{"compound": "cyclo-CCCCHCHCH adsorbed on Rh(100)", "method": "rev-vdW-DF2", "shortest bond from adsorbate C to surface Rh [Å]": 1.97, "longest C-C bond length within the adsorbate [Å]": 1.43, "C-H bond length within the adsorbate [Å]": 1.09}